DFT results

trigonal CsLiOS (P3m1)
functional: r²SCAN
remark: doubtful
hole conductivity effective mass (directional harmonic mean): 5.530 m_e

hexagonal NaNbSSe (P6̄m2), -2.25% [0001] uniaxial strain, lateral dimensions fixed
functional: LDA
hole conductivity effective mass (directional harmonic mean): 0.623 m_e
strain energy per atom: 4.592 meV per atom
uniaxial normal stress (compression negative): -3.344 GPa

orthorhombic S₃SeSn₂ (Imm2), uniaxial strain ε = -2.4% along [100]
functional: GGA-PBEsol
remark: doubtful
hole conductivity effective mass (directional harmonic mean): 0.418 m_e

monoclinic AsSSe₂Tl₃ (Cm)
functional: RPBE
hole conductivity effective mass (directional harmonic mean): 0.672 m_e

Zn3GeO4 (R3m)
functional: LDA
remark: doubtful: the gap is so narrow that the bands may be inverted
hole conductivity effective mass (directional harmonic mean): 2.053 m_e

tetragonal GeSi₁₄Sn (P4̄2m)
functional: GGA-PBEsol
remark: doubtful: the gap is so narrow that the bands may be inverted
hole conductivity effective mass (directional harmonic mean): 0.217 m_e

trigonal Ge₂SbScSe₅ (P3m1)
functional: LDA
hole conductivity effective mass (directional harmonic mean): 0.582 m_e

cubic caesium silver antimony bromide (Fm3̄m), keeping the Cs₂AgSbI₆ lattice
functional: r²SCAN
hole conductivity effective mass (directional harmonic mean): 0.607 m_e

SSeW, sheet, ε = +4% along the shortest lattice translation, zero transverse strain
functional: GFN1-xTB (tight binding)
remark: doubtful
hole conductivity effective mass (directional harmonic mean): 0.707 m_e

cubic FeH₆MgPb (F4̄3m), at p = 16 GPa
functional: revPBE
remark: doubtful
hole conductivity effective mass (directional harmonic mean): 1.989 m_e

monoclinic GeO₈Sn₃ (C2/m), (001) in-plane biaxial strain of +3%, no out-of-plane cell relaxation
functional: GGA-PBEsol
remark: doubtful: the gap is so narrow that the bands may be inverted
hole conductivity effective mass (directional harmonic mean): 2.120 m_e

Hf2ZrSiO8 (I-4m2)
functional: r²SCAN
hole conductivity effective mass (directional harmonic mean): 2.742 m_e

Ga4TeSe2S (R3m), +1.2% biaxial strain in the (0001) plane
functional: PBE+D3
hole conductivity effective mass (directional harmonic mean): 0.175 m_e

monoclinic PtS₄Sn (P2/m)
functional: GGA-PBE
hole conductivity effective mass (directional harmonic mean): 0.458 m_e

aluminium nitride
functional: revPBE+D3(BJ)
hole conductivity effective mass (directional harmonic mean): 0.682 m_e

rhombohedral CdMg₄S₃Se₂ (R3m)
functional: optB88-vdW
hole conductivity effective mass (directional harmonic mean): 0.627 m_e